Computed values

Within DFT-r2SCAN, rocksalt SnP is found to have a V/N of 21 Å³ per atom.
Within DFT-PBE, DyZrFeSn4 [Cmcm] is found to have a V/N of 23 Å³ per atom.
trigonal AlBCSe [P3m1, No. 156] was studied in rev-vdW-DF2, where its V/N equals 13 Å³ per atom.
monoclinic In3AlSb2As2 [C2, No. 5] ((100) biaxial strain, ε = +1.6%) was studied in DFT-r2SCAN, where its V/N equals 31 Å³ per atom.